First-principles data

RuOF4* dissociation to RuF4* + O* on B/Ru(0001) with 23.6 B atoms/nm², 1.02 nm² of surface per periodic cell
functional: rev-vdW-DF2
remark: the layer has a lower arrangement that the search missed; the surface itself rearranges; the layer rearranges into a higher form than its reference, and a lower one may exist; the search may have missed a lower arrangement of the layer; further bonds break past the saddle
breaking Ru-O bond distance at the TS: 3.25 Å
magnitude of the imaginary vibrational wavenumber at the saddle point, slab kept rigid: 28 1/cm
net Bader charge of the adsorbate at the transition state: -2.73 e
ZPE correction to Ea,fwd: -0.01 eV

reaction Ru(acac)2(CO)2* → Ru(acac)(CO)2* + acac* on Al-terminated RuAl(100) precovered with 22.3 Ru per nm², 1.61 nm² cell, acac: acetylacetonate
functional: rev-vdW-DF2
remark: the program warned about an electronic state; the search may have missed a lower arrangement of the layer; DFT didn't follow the whole path
breaking Ru-O bond distance at the TS: 2.09 Å
magnitude of the imaginary vibrational wavenumber at the saddle point, slab kept rigid: 20 1/cm
net Bader charge of the adsorbate at the transition state: -1.10 e
ZPE correction to Ea,fwd: -0.06 eV